First-principles data

crystal & system & functional & remark & net atomic charge on the attacked Si (Bader) [e] & net Bader charge on the departing C [e] & Bader effective charge of the F atom originating from the molecule [e] & q_Bader(transferred H) [e] \\
\hline
methyl-terminated OSG (SiCOH) with Me/Si ≈ 0.67 (Si27C18O45H54 cell) & reaction Si-CH3 + HF → Si-F + CH4 of one molecule with one Si-CH3 bond, one representative 1.83 Å Si–C bond, first shell of attacked Si: 3 O + 1 C, of leaving C: 3 H + 1 Si at 108°, 111° and 113° from the bond, values at the reaction saddle point & r²SCAN+rVV10 & the glass is a bond-switching model & 3.21 & -0.75 & -0.80 & 0.48 \\